Simulation summary

At the GGA-PBE level, TaTiO4 in Cmmm shows an E_f of -2.9 eV per atom.

At the PBE0@PBE level, LiNbO3 in Amm2 shows a calculated band gap Eg of 5.0 eV. Experimentally, LiNbO3 (trigonal, R3c) has a band gap of 4.0 eV.